Calculated properties

Q: What does r2SCAN+rVV10 give for isolated Sb atom on defective free-standing ML GaS (one V_S, upper face) (remark: this method missed its lab check; may not be converged)?
A: The energy at the most stable site relative to bulk Sb is -0.17 eV.